rhombohedral Ca4PdO6 (space group R-3c, #167); DFT (r2SCAN); rms vibrational amplitude of calcium along a single axis at T = 298 K 0.080 Å; rms vibrational amplitude of palladium along a single axis at T = 298 K 0.056 Å; rms vibrational amplitude of oxygen along a single axis at T = 298 K 0.085 Å